compound; space group; method; remark; energy relative to zinc blende [meV atom⁻¹]
zinc monoselenide; P4_2/mnm, #136; WC; doubtful: it includes the strain energy of another functional's geometry; 53.93